Calculated properties

r²SCAN run on magnesium acetylide (MgC2) [No. 136], +1.6% biaxial strain parallel to (001) finished: 50th-percentile optical transition energy = 7.136 eV, strain energy = 4.288 meV atom⁻¹, average in-plane stress (tensile positive) = 3.316 GPa
LDA+SOC run on CaAlGe [P-6m2], on the lattice of BaAlGe finished: density of states within about 0.2 eV of the Fermi energy = 0.467 states/eV per atom, mean Fermi velocity ⟨vF⟩ = 6.096 10⁵ m/s
SevenNet-0 (machine-learned potential) run on PrAg3Sb2 [No. 164] finished: ΔEf = -0.38 eV per atom
BEEF-vdW run on V10MnCuSi4 [No. 121], at 20 GPa finished: cell volume per atom = 11.7 Å³/atom
GGA-PBEsol run on InBiO2 [No. 15] finished: density of states within about 0.2 eV of the Fermi energy = 0.141 states/eV per atom
r²SCAN run on chalcopyrite copper aluminum ditelluride, uniaxially strained by -0.75% along [001] finished: cell volume per atom = 27.3 Å³/atom
GGA-PBEsol run on Co2AlCu [No. 99] finished: compression modulus = 179 GPa
GGA-PBEsol run on Sb4Te4Se3S [P1], -1% uniaxial strain along [010] finished: longest Se–X distance (X = first-shell neighbor) = 2.907 angstrom, average lateral strain = 0.197 %